clean Ge(100)-p(2×2) with buckled dimers, surface Ge atom (bonded to 3 Ge, and to N of the adsorbate; 0.6 Å below the adsorbate-free surface's top heavy atom; one of 3 alike) beside the adsorbed product of the step Hf(NEtMe)4 → Hf(NEtMe)3* + NEtMe*, coverage 0.78 per nm²; PBEsol ΔSCF on r²SCAN+rVV10 geometries (remark: its lab check passed, but had no case like this; a 3p hole stands in for the 3d one; the product may have lower forms); Ge 3d5/2 XPS peak position on a binding-energy scale zeroed at the adsorbate-free surface's vacuum level and calibrated with one measured line 34.07 eV; Ge 3d5/2 relative binding energy (substrate line set to zero) 0.25 eV